Relaxed structures from a DFT study of Ga on Hf's site next to a vacancy of O in HfZrO4 (Pc)

They can include metastable forms and reference structures, such as a clean host or a free molecule. Learned potentials proposed many of the starting structures, and made any amorphous part.

A periodic cell (GaHf23O95Zr24, net moment 1 μB), relaxed in HSE06:
143
Lattice="-5.2731 -10.1022 5.0861 -5.25 5.0511 -10.1482 5.2808 -5.0511 -10.1641" pbc="T T T"
Zr -0.136 -1.123 -17.694
O -1.552 0.054 -16.583
O -1.402 -4.86 -16.494
O -0.708 -2.193 -15.943
Hf -2.445 -6.221 -15.23
Hf 0.19 -3.858 -15.226
Hf -2.469 -1.177 -15.234
O -3.802 -5.211 -13.95
O -1.175 -4.865 -13.965
O -3.814 -0.169 -13.954
O -1.153 0.207 -14.043
O -4.508 -7.904 -13.453
O -1.91 -7.222 -13.444
O -4.534 -2.854 -13.432
O 0.727 -2.878 -13.426
O -1.902 -2.162 -13.421
Zr -2.764 -8.91 -12.711
Zr -5.387 -6.284 -12.652
Zr -0.143 -6.23 -12.696
Zr 2.496 -3.869 -12.688
Zr -2.767 -3.844 -12.693
Zr -0.119 -1.16 -12.719
Zr -2.773 1.185 -12.695
O -1.463 -9.922 -11.402
O -4.003 -5.277 -11.378
O 1.224 -5.233 -11.417
O 3.864 -4.873 -11.427
O -1.386 -4.843 -11.414
O -4.044 -0.178 -11.407
O -1.404 0.184 -11.449
O -4.151 -9.944 -11.297
O -5.927 -7.349 -10.878
O -0.801 -7.279 -10.922
O -3.345 -2.861 -10.885
O 1.931 -2.849 -10.892
O -5.986 -2.217 -10.892
O -0.707 -2.181 -10.887
O -3.346 2.199 -10.887
Hf 0.203 -3.845 -10.161
Hf -2.44 -1.17 -10.164
Hf -2.466 -11.25 -10.104
Hf 0.178 -8.914 -10.149
Hf 2.831 -6.226 -10.144
Hf -2.414 -6.141 -10.127
Hf -5.072 -3.875 -10.134
Hf -5.079 1.195 -10.13
Ga -5.206 -8.881 -10.029
O -1.174 -9.926 -8.876
O -3.796 -5.195 -8.86
O 1.451 -5.222 -8.887
O -6.418 -4.897 -8.866
O -1.18 -4.875 -8.898
O 4.102 -4.87 -8.906
O -3.815 -0.163 -8.881
O -6.448 0.169 -8.879
O -1.186 0.18 -8.903
O -3.782 -10.356 -8.786
O -4.496 -7.898 -8.505
O -1.892 -12.313 -8.366
O 0.719 -7.904 -8.374
O -1.909 -7.248 -8.4
O 3.371 -7.241 -8.373
O -4.557 -2.847 -8.355
O 0.702 -2.847 -8.365
O -7.176 -2.191 -8.35
O -1.926 -2.172 -8.36
O -7.165 -7.239 -8.33
O -4.56 2.212 -8.348
Zr -0.139 -11.297 -7.607
Zr -2.789 -8.926 -7.624
Zr 2.49 -8.902 -7.62
Zr -5.381 -6.268 -7.611
Zr -0.156 -6.242 -7.603
Zr -8.03 -3.872 -7.597
Zr 2.476 -3.868 -7.611
Zr -2.788 -3.831 -7.585
Zr -5.412 -1.173 -7.597
Zr -0.149 -1.17 -7.616
Zr -2.801 1.211 -7.617
O -4.054 -10.268 -6.303
O 1.217 -10.286 -6.337
O -1.417 -9.927 -6.332
O -9.308 -5.238 -6.309
O -4.063 -5.216 -6.327
O 1.144 -5.217 -6.33
O -6.676 -4.873 -6.323
O -1.447 -4.874 -6.339
O -4.044 -0.144 -6.329
O -1.421 0.204 -6.342
O -3.389 -7.867 -5.872
O -3.397 2.3 -5.858
O -0.716 -12.306 -5.811
O 1.894 -7.903 -5.832
O -5.989 -7.256 -5.82
O -0.743 -7.263 -5.82
O -8.609 -2.856 -5.802
O 1.91 -2.857 -5.804
O -3.37 -2.83 -5.807
O -5.987 -2.186 -5.804
O -0.734 -2.194 -5.83
Hf 0.183 -13.977 -5.077
Hf -2.445 -11.274 -5.057
Hf -5.086 -8.92 -5.062
Hf 0.17 -8.934 -5.069
Hf -7.716 -6.232 -5.066
Hf -2.468 -6.228 -5.072
Hf -5.097 -3.869 -5.066
Hf 0.158 -3.864 -5.071
Hf -2.449 -1.161 -5.076
O -3.814 -10.263 -3.793
O -1.18 -9.938 -3.791
O -3.826 -5.216 -3.799
O -6.458 -4.868 -3.789
O -1.197 -4.878 -3.806
O -3.817 -0.169 -3.807
O -1.181 0.167 -3.813
O -9.083 -5.25 -3.744
O -1.914 -12.294 -3.272
O -4.541 -7.905 -3.278
O -1.923 -7.25 -3.289
O -7.171 -7.241 -3.286
O -4.563 -2.856 -3.269
O 0.712 -2.857 -3.284
O -1.922 -2.19 -3.291
Zr -2.771 -8.927 -2.512
Zr -5.426 -6.247 -2.511
Zr -0.162 -6.232 -2.53
Zr -2.795 -3.856 -2.524
Zr -0.152 -1.187 -2.533
O -4.053 -10.281 -1.251
O -1.436 -4.879 -1.258
O -1.401 -9.969 -1.24
O -4.077 -5.217 -1.249
O -0.742 -2.21 -0.758
O -3.358 -7.901 -0.732
O -5.994 -7.24 -0.717
O -3.388 -2.835 -0.729
Hf -2.434 -11.316 0.023
Hf -5.089 -8.919 0.011
Hf -2.462 -6.228 0.013
O -3.808 -10.283 1.275
O -3.83 -5.22 1.275
O -4.552 -7.921 1.808

A periodic cell (GaHf23O95Zr24, charge +1), relaxed in HSE06:
143
Lattice="-5.2731 -10.1022 5.0861 -5.25 5.0511 -10.1482 5.2808 -5.0511 -10.1641" pbc="T T T"
Zr -0.099 -1.184 -17.758
O -1.424 -4.883 -16.49
O -1.392 0.177 -16.534
O -0.719 -2.208 -15.975
O -3.644 -7.847 -15.915
Hf -2.476 -6.242 -15.227
Hf 0.179 -3.876 -15.233
Hf -2.435 -1.172 -15.239
Ga -4.742 -9.112 -14.91
O -3.842 -5.246 -13.961
O -1.207 -4.877 -13.975
O -3.805 -0.176 -13.964
O -1.173 0.173 -13.983
O -1.915 -7.241 -13.456
O 0.721 -2.853 -13.451
O -4.55 -2.875 -13.44
O -1.917 -2.181 -13.43
O -4.521 -7.945 -13.336
Zr -5.405 -6.249 -12.668
Zr -0.143 -6.216 -12.703
Zr -2.778 -3.863 -12.683
Zr 2.499 -3.878 -12.724
Zr -0.147 -1.183 -12.693
Zr -2.782 1.189 -12.688
Zr -2.715 -8.885 -12.595
O 3.766 -4.947 -11.537
O -1.393 -9.938 -11.377
O -4.04 -5.235 -11.404
O 1.189 -5.195 -11.425
O -1.415 -4.86 -11.418
O -4.039 -0.185 -11.416
O -1.42 0.182 -11.42
O -4.034 -10.285 -11.344
O -5.992 -7.254 -10.877
O -0.739 -7.253 -10.93
O -3.349 -2.852 -10.891
O 2.043 -2.83 -10.911
O -5.986 -2.206 -10.874
O -0.685 -2.194 -10.893
O -3.333 2.182 -10.878
O -3.336 -7.895 -10.832
Hf 0.211 -8.875 -10.188
Hf 2.859 -6.192 -10.183
Hf 0.207 -3.863 -10.153
Hf -2.448 -1.18 -10.155
Hf -2.458 -11.296 -10.119
Hf -5.069 -8.912 -10.124
Hf -2.438 -6.205 -10.135
Hf -5.082 -3.878 -10.135
Hf -5.073 1.17 -10.148
O 4.239 -4.877 -9.012
O -1.172 -9.864 -8.881
O -3.807 -5.215 -8.871
O 1.516 -5.178 -8.894
O -6.454 -4.872 -8.869
O -1.138 -4.881 -8.891
O -3.824 -0.193 -8.885
O -6.455 0.177 -8.876
O -1.202 0.163 -8.885
O -3.796 -10.273 -8.825
O 0.741 -7.889 -8.386
O 0.778 -2.795 -8.413
O -1.909 -2.208 -8.367
O -4.544 2.182 -8.353
O -1.856 -12.28 -8.317
O -4.526 -7.919 -8.313
O -7.167 -7.244 -8.346
O -1.917 -7.235 -8.346
O 3.367 -7.195 -8.349
O -4.563 -2.868 -8.344
O -7.229 -2.181 -8.317
Zr -0.072 -11.192 -7.767
Zr -2.777 -8.908 -7.567
Zr 2.51 -8.868 -7.606
Zr -5.421 -6.22 -7.608
Zr -0.14 -6.242 -7.604
Zr -2.785 -3.859 -7.587
Zr 2.524 -3.845 -7.628
Zr -5.44 -1.198 -7.598
Zr -0.175 -1.188 -7.588
Zr -2.795 1.172 -7.612
Zr -8.114 -3.849 -7.528
O 1.193 -10.274 -6.366
O -4.094 -10.261 -6.288
O -1.392 -10.261 -6.31
O -4.054 -5.246 -6.321
O 1.218 -5.229 -6.343
O -6.707 -4.865 -6.31
O -1.418 -4.901 -6.336
O -4.077 -0.186 -6.335
O -1.428 0.173 -6.345
O -9.324 -5.243 -6.217
O -0.763 -7.346 -5.867
O 1.915 -2.839 -5.851
O -3.331 -7.949 -5.766
O 1.9 -7.904 -5.809
O -5.976 -7.234 -5.807
O -3.389 -2.845 -5.819
O -6.09 -2.25 -5.82
O -0.746 -2.227 -5.842
O -3.354 2.193 -5.798
Hf 0.174 -8.947 -5.053
Hf -2.459 -6.231 -5.063
Hf -5.095 -3.883 -5.053
Hf 0.189 -3.865 -5.067
Hf -2.46 -1.183 -5.069
Hf -2.64 -11.218 -4.963
Hf -5.133 -8.896 -5.046
Hf -7.698 -6.256 -5.045
O -1.24 -9.913 -3.803
O -3.803 -5.214 -3.803
O -6.419 -4.89 -3.774
O -1.174 -4.892 -3.819
O -3.844 -0.186 -3.816
O -1.194 0.172 -3.844
O -3.881 -10.233 -3.741
O -8.97 -5.266 -3.675
O -1.856 -12.311 -3.377
O -4.55 -7.895 -3.262
O -7.158 -7.276 -3.266
O -1.918 -7.227 -3.267
O -4.56 -2.854 -3.278
O 0.72 -2.845 -3.295
O -1.909 -2.199 -3.311
Zr -2.784 -8.875 -2.488
Zr -5.409 -6.234 -2.503
Zr -0.146 -6.233 -2.533
Zr -2.772 -3.849 -2.535
Zr -0.163 -1.15 -2.489
O -4.04 -5.215 -1.254
O -1.412 -4.876 -1.266
O -4.064 -10.285 -1.215
O -1.428 -9.932 -1.249
O -3.36 -2.818 -0.753
O -3.367 -7.889 -0.723
O -5.992 -7.24 -0.691
O -0.73 -2.228 -0.746
Hf -2.471 -11.268 0.033
Hf -5.106 -8.924 0.019
Hf -2.445 -6.224 0.002
O -3.831 -10.253 1.337
O -3.829 -5.195 1.255
O -4.58 -7.892 1.797

A periodic cell (GaHf23O95Zr24, net moment 1 μB), relaxed in HSE06:
143
Lattice="-5.2731 -10.1022 5.0861 -5.25 5.0511 -10.1482 5.2808 -5.0511 -10.1641" pbc="T T T"
Zr -0.127 -1.152 -17.794
O -1.412 -4.872 -16.492
O -1.385 0.19 -16.512
O -0.709 -2.193 -15.969
Hf -2.444 -6.238 -15.222
Hf 0.186 -3.866 -15.233
Hf -2.429 -1.174 -15.236
Ga -4.92 -8.884 -14.986
O -3.829 -5.239 -13.959
O -1.188 -4.862 -13.962
O -3.807 -0.179 -13.961
O -1.175 0.176 -13.977
O -1.913 -7.226 -13.424
O -4.555 -2.876 -13.433
O 0.719 -2.856 -13.439
O -1.921 -2.18 -13.426
O -4.53 -7.908 -13.295
Zr -2.757 -8.903 -12.653
Zr -5.418 -6.227 -12.655
Zr -0.144 -6.224 -12.696
Zr -2.778 -3.865 -12.682
Zr 2.499 -3.882 -12.713
Zr -0.148 -1.182 -12.695
Zr -2.787 1.195 -12.682
O 3.728 -5.013 -11.552
O -4.029 -10.293 -11.386
O -1.399 -9.922 -11.398
O -4.044 -5.229 -11.399
O 1.172 -5.195 -11.421
O -1.427 -4.864 -11.412
O -4.041 -0.185 -11.413
O -1.417 0.183 -11.42
O -0.72 -7.237 -10.892
O -3.35 -2.85 -10.885
O 2.017 -2.848 -10.888
O -5.981 -2.201 -10.872
O -0.695 -2.192 -10.89
O -3.331 2.177 -10.861
O -3.326 -7.915 -10.829
O -5.974 -7.234 -10.843
Hf 0.199 -8.894 -10.184
Hf 2.83 -6.206 -10.171
Hf 0.183 -3.87 -10.151
Hf -2.453 -1.174 -10.154
Hf -2.451 -11.286 -10.136
Hf -5.066 -8.917 -10.136
Hf -2.447 -6.223 -10.137
Hf -5.085 -3.875 -10.129
Hf -5.075 1.177 -10.141
O -3.802 -10.277 -8.85
O -1.178 -9.885 -8.886
O -3.817 -5.225 -8.872
O 1.449 -5.217 -8.894
O -6.455 -4.876 -8.869
O -1.172 -4.876 -8.886
O 4.104 -4.86 -8.949
O -3.825 -0.186 -8.88
O -6.459 0.181 -8.876
O -1.204 0.177 -8.889
O 0.725 -7.914 -8.368
O 0.751 -2.827 -8.394
O -1.915 -2.198 -8.366
O -1.872 -12.28 -8.315
O -4.539 -7.932 -8.309
O -7.183 -7.234 -8.332
O -1.924 -7.238 -8.335
O 3.352 -7.218 -8.342
O -4.554 -2.87 -8.339
O -7.2 -2.181 -8.327
O -4.554 2.192 -8.342
Zr -0.09 -11.227 -7.735
Zr -2.779 -8.923 -7.574
Zr 2.499 -8.889 -7.608
Zr -5.422 -6.228 -7.603
Zr -0.146 -6.243 -7.611
Zr -2.781 -3.867 -7.594
Zr 2.51 -3.875 -7.642
Zr -5.428 -1.191 -7.597
Zr -0.172 -1.188 -7.603
Zr -2.794 1.191 -7.61
Zr -8.097 -3.867 -7.544
O 1.192 -10.302 -6.351
O -1.42 0.177 -6.351
O -4.082 -10.272 -6.305
O -1.407 -10.19 -6.321
O -9.284 -5.268 -6.31
O -4.038 -5.249 -6.327
O 1.226 -5.24 -6.343
O -6.669 -4.853 -6.319
O -1.407 -4.896 -6.337
O -4.06 -0.175 -6.336
O -3.336 -7.945 -5.77
O 1.908 -7.917 -5.802
O -0.752 -7.329 -5.848
O -5.989 -7.228 -5.796
O -3.363 -2.857 -5.814
O 1.921 -2.855 -5.823
O -8.68 -2.833 -5.76
O -6 -2.2 -5.791
O -0.73 -2.216 -5.84
O -3.343 2.189 -5.782
Hf -5.129 -8.897 -5.063
Hf 0.18 -8.95 -5.058
Hf -7.746 -6.204 -5.067
Hf -2.454 -6.232 -5.068
Hf -5.088 -3.879 -5.062
Hf 0.194 -3.864 -5.066
Hf -2.454 -1.182 -5.07
Hf -2.592 -11.247 -4.975
O -3.871 -10.25 -3.776
O -1.23 -9.913 -3.808
O -9.082 -5.194 -3.772
O -3.82 -5.224 -3.807
O -6.458 -4.872 -3.79
O -1.181 -4.897 -3.82
O -3.837 -0.189 -3.811
O -1.195 0.177 -3.844
O -1.913 -12.274 -3.285
O -4.572 -7.907 -3.261
O -7.202 -7.228 -3.25
O -1.929 -7.228 -3.265
O -4.566 -2.867 -3.265
O 0.708 -2.859 -3.278
O -1.916 -2.216 -3.322
Zr -2.795 -8.886 -2.504
Zr -5.429 -6.228 -2.517
Zr -0.15 -6.234 -2.532
Zr -2.778 -3.856 -2.537
Zr -0.158 -1.145 -2.485
O -4.049 -5.227 -1.257
O -1.417 -4.878 -1.266
O -4.062 -10.285 -1.249
O -1.433 -9.917 -1.248
O -3.363 -7.896 -0.728
O -5.99 -7.235 -0.698
O -3.365 -2.837 -0.747
O -0.729 -2.224 -0.721
Hf -2.472 -11.276 0.024
Hf -5.1 -8.932 0.008
Hf -2.447 -6.231 0.006
O -3.841 -10.256 1.281
O -3.838 -5.215 1.262
O -4.571 -7.902 1.8

A periodic cell (GaHf23O95Zr24, charge -1), relaxed in HSE06:
143
Lattice="-5.2731 -10.1022 5.0861 -5.25 5.0511 -10.1482 5.2808 -5.0511 -10.1641" pbc="T T T"
Zr -0.107 -1.108 -17.839
O -1.411 -4.871 -16.494
O -1.378 0.199 -16.514
O -0.7 -2.188 -15.971
Hf -2.441 -6.257 -15.23
Hf 0.186 -3.86 -15.241
Hf -2.411 -1.17 -15.24
O -3.82 -5.237 -13.956
O -1.179 -4.857 -13.956
O -3.799 -0.177 -13.958
O -1.168 0.175 -13.973
O -1.919 -7.24 -13.432
O -4.547 -2.875 -13.428
O 0.721 -2.857 -13.438
O -1.915 -2.18 -13.428
O -4.572 -7.902 -13.305
Zr -2.809 -8.942 -12.712
Zr -0.153 -6.234 -12.7
Zr -2.771 -3.864 -12.685
Zr 2.496 -3.885 -12.717
Zr -0.141 -1.182 -12.695
Zr -2.784 1.198 -12.668
Zr -5.415 -6.201 -12.627
O 3.738 -5.01 -11.553
O -4.043 -10.286 -11.372
O -1.416 -9.916 -11.414
O -4.045 -5.217 -11.393
O 1.172 -5.2 -11.427
O -1.432 -4.873 -11.41
O -4.039 -0.195 -11.41
O -1.406 0.173 -11.424
O -3.335 -7.91 -10.852
O -0.71 -7.233 -10.878
O -3.345 -2.852 -10.879
O 1.983 -2.857 -10.873
O -5.972 -2.196 -10.873
O -0.702 -2.2 -10.894
O -5.967 -7.218 -10.826
O -3.307 2.132 -10.815
Hf 0.195 -8.904 -10.18
Hf 2.83 -6.199 -10.173
Hf 0.174 -3.879 -10.153
Hf -2.45 -1.174 -10.154
Hf -2.446 -11.278 -10.139
Hf -5.064 -8.908 -10.133
Hf -2.451 -6.237 -10.141
Hf -5.086 -3.867 -10.115
Hf -5.069 1.179 -10.131
O 4.045 -4.782 -8.951
O -3.798 -10.274 -8.852
O -1.168 -9.902 -8.887
O -3.814 -5.229 -8.871
O 1.423 -5.236 -8.895
O -6.45 -4.888 -8.869
O -1.184 -4.878 -8.883
O -3.827 -0.199 -8.877
O -6.463 0.189 -8.873
O -1.195 0.167 -8.896
O 0.726 -7.919 -8.361
O 0.728 -2.852 -8.378
O -1.916 -2.198 -8.363
O -1.883 -12.272 -8.297
O -4.535 -7.928 -8.31
O -7.185 -7.236 -8.329
O -1.918 -7.243 -8.338
O 3.357 -7.193 -8.349
O -4.546 -2.876 -8.328
O -7.172 -2.191 -8.349
O -4.568 2.169 -8.313
Zr -0.09 -11.248 -7.699
Zr -2.773 -8.927 -7.574
Zr 2.506 -8.879 -7.611
Zr -5.42 -6.226 -7.597
Zr -0.144 -6.242 -7.614
Zr -2.774 -3.872 -7.596
Zr 2.486 -3.885 -7.628
Zr -5.428 -1.189 -7.596
Zr -0.164 -1.189 -7.611
Zr -2.797 1.193 -7.611
Zr -8.104 -3.872 -7.517
O -9.156 -5.394 -6.407
O -1.411 0.177 -6.356
O -4.069 -10.279 -6.312
O 1.193 -10.28 -6.347
O -1.41 -10.122 -6.326
O -4.017 -5.256 -6.326
O 1.23 -5.236 -6.341
O -1.395 -4.891 -6.334
O -6.619 -4.829 -6.315
O -4.053 -0.175 -6.332
O -3.33 -7.942 -5.772
O 1.915 -7.906 -5.803
O -0.739 -7.312 -5.839
O -5.984 -7.234 -5.804
O -3.345 -2.864 -5.807
O 1.922 -2.858 -5.794
O -8.631 -2.803 -5.832
O -5.961 -2.179 -5.776
O -0.718 -2.209 -5.832
O -3.331 2.187 -5.77
Hf -5.12 -8.902 -5.066
Hf 0.186 -8.944 -5.059
Hf -7.757 -6.188 -5.07
Hf -2.447 -6.231 -5.067
Hf -5.078 -3.882 -5.066
Hf 0.197 -3.86 -5.054
Hf -2.447 -1.179 -5.069
Hf -2.545 -11.266 -5
Ga -0.228 -13.357 -4.881
O -3.854 -10.265 -3.795
O -1.216 -9.913 -3.803
O -3.816 -5.226 -3.804
O -6.458 -4.878 -3.799
O -1.179 -4.897 -3.815
O -3.835 -0.193 -3.809
O -1.199 0.188 -3.845
O -9.051 -5.311 -3.71
O -4.56 -7.912 -3.268
O -1.921 -7.233 -3.268
O -4.566 -2.873 -3.255
O 0.706 -2.865 -3.254
O -1.914 -2.218 -3.318
O -1.957 -12.247 -3.214
O -7.168 -7.261 -3.24
Zr -2.796 -8.896 -2.52
Zr -5.436 -6.232 -2.519
Zr -0.146 -6.233 -2.53
Zr -2.777 -3.855 -2.532
Zr -0.138 -1.133 -2.476
O -4.055 -10.284 -1.272
O -4.055 -5.224 -1.253
O -1.417 -4.878 -1.262
O -1.431 -9.902 -1.242
O -3.362 -7.893 -0.743
O -5.985 -7.225 -0.691
O -3.358 -2.84 -0.736
O -0.715 -2.212 -0.703
Hf -2.471 -11.268 0.028
Hf -5.095 -8.935 -0.003
Hf -2.447 -6.237 0.014
O -3.853 -10.242 1.239
O -3.833 -5.221 1.273
O -4.571 -7.901 1.788

A periodic cell (GaHf23O95Zr24, charge -2, net moment 1 μB), relaxed in HSE06:
143
Lattice="-5.2731 -10.1022 5.0861 -5.25 5.0511 -10.1482 5.2808 -5.0511 -10.1641" pbc="T T T"
Zr -0.132 -1.097 -17.846
O -1.392 -4.859 -16.495
O -1.383 0.197 -16.483
O -0.701 -2.185 -15.96
Hf -2.41 -6.218 -15.222
Hf 0.201 -3.849 -15.241
Hf -2.416 -1.178 -15.231
O -3.795 -5.19 -13.967
O -1.165 -4.852 -13.961
O -3.8 -0.17 -13.957
O -1.168 0.181 -13.961
O -1.915 -7.226 -13.43
O -4.551 -2.855 -13.43
O 0.725 -2.85 -13.434
O -1.913 -2.171 -13.421
O -4.559 -7.941 -13.34
Zr -2.825 -8.944 -12.728
Zr -5.442 -6.201 -12.718
Zr -0.145 -6.227 -12.696
Zr -2.774 -3.851 -12.676
Zr 2.506 -3.875 -12.695
Zr -0.13 -1.171 -12.691
Zr -2.785 1.202 -12.67
O 3.721 -5.037 -11.559
O -4.047 -10.285 -11.377
O -1.411 -9.913 -11.427
O -4.033 -5.22 -11.417
O 1.167 -5.186 -11.424
O -1.427 -4.865 -11.415
O -4.038 -0.193 -11.407
O -1.404 0.178 -11.421
O -3.334 -7.917 -10.86
O -0.712 -7.225 -10.877
O -3.348 -2.851 -10.873
O 1.987 -2.849 -10.86
O -5.968 -2.195 -10.865
O -0.703 -2.193 -10.89
O -5.97 -7.23 -10.838
O -3.304 2.129 -10.808
Hf -2.45 -11.265 -10.153
Hf 0.196 -8.897 -10.191
Hf -2.466 -6.233 -10.161
Hf 0.169 -3.874 -10.15
Hf -2.451 -1.17 -10.156
Hf -5.074 -8.903 -10.14
Hf 2.833 -6.188 -10.15
Hf -5.089 -3.891 -10.142
Hf -5.072 1.181 -10.123
O -3.798 -10.273 -8.859
O -1.181 -9.892 -8.904
O 1.377 -5.261 -8.898
O -3.83 -5.235 -8.883
O -6.459 -4.881 -8.867
O -1.212 -4.87 -8.889
O 3.952 -4.871 -8.873
O -3.825 -0.204 -8.875
O -6.457 0.163 -8.875
O -1.197 0.169 -8.899
O 0.708 -7.933 -8.354
O 3.359 -7.262 -8.361
O 0.707 -2.876 -8.362
O -1.922 -2.193 -8.362
O -1.884 -12.263 -8.309
O -4.539 -7.927 -8.31
O -7.184 -7.231 -8.33
O -1.93 -7.235 -8.339
O -4.553 -2.884 -8.334
O -7.181 -2.191 -8.332
O -4.57 2.157 -8.307
Zr -0.101 -11.24 -7.724
Zr -2.776 -8.928 -7.576
Zr 2.498 -8.899 -7.614
Zr -5.421 -6.229 -7.598
Zr -0.16 -6.243 -7.62
Zr -2.78 -3.873 -7.608
Zr 2.487 -3.91 -7.636
Zr -5.418 -1.197 -7.6
Zr -0.156 -1.19 -7.623
Zr -2.798 1.195 -7.616
Zr -8.094 -3.896 -7.549
O 1.211 -10.3 -6.363
O -9.135 -5.398 -6.426
O -1.405 0.183 -6.357
O -4.059 -10.264 -6.327
O -1.386 -10.092 -6.337
O -4.017 -5.25 -6.333
O 1.228 -5.243 -6.343
O -1.398 -4.884 -6.338
O -6.617 -4.817 -6.318
O -4.045 -0.177 -6.33
O -3.33 -7.93 -5.773
O 1.912 -7.914 -5.805
O -0.737 -7.303 -5.825
O -5.98 -7.232 -5.805
O -3.346 -2.856 -5.813
O 1.917 -2.866 -5.777
O -8.633 -2.797 -5.789
O -5.964 -2.173 -5.776
O -0.715 -2.2 -5.83
O -3.325 2.19 -5.775
Hf 0.181 -8.964 -5.07
Hf -5.108 -8.912 -5.072
Hf -7.756 -6.19 -5.071
Hf -2.442 -6.227 -5.062
Hf -5.075 -3.878 -5.07
Hf 0.2 -3.854 -5.058
Hf -2.441 -1.173 -5.07
Ga 0.02 -13.029 -5.041
Hf -2.463 -11.28 -4.966
O -3.863 -10.278 -3.81
O -1.283 -9.771 -3.777
O -3.822 -5.212 -3.813
O -6.458 -4.876 -3.808
O -1.178 -4.88 -3.817
O -3.822 -0.183 -3.803
O -1.189 0.192 -3.843
O -9.043 -5.351 -3.704
O -4.561 -7.91 -3.274
O -4.565 -2.865 -3.259
O -1.914 -2.217 -3.323
O -2.011 -12.225 -3.161
O -7.16 -7.264 -3.238
O -1.949 -7.179 -3.234
O 0.703 -2.863 -3.245
Zr -2.803 -8.895 -2.529
Zr -5.435 -6.228 -2.525
Zr -0.153 -6.229 -2.533
Zr -2.776 -3.85 -2.531
Zr -0.143 -1.13 -2.467
O -4.051 -10.283 -1.282
O -4.053 -5.224 -1.264
O -1.418 -4.869 -1.258
O -1.425 -9.897 -1.242
O -3.362 -7.894 -0.727
O -5.98 -7.218 -0.689
O -3.364 -2.838 -0.74
O -0.71 -2.212 -0.7
Hf -2.454 -11.281 0.002
Hf -5.091 -8.934 -0.006
Hf -2.442 -6.241 0.009
O -3.843 -10.241 1.224
O -3.839 -5.224 1.254
O -4.564 -7.905 1.797
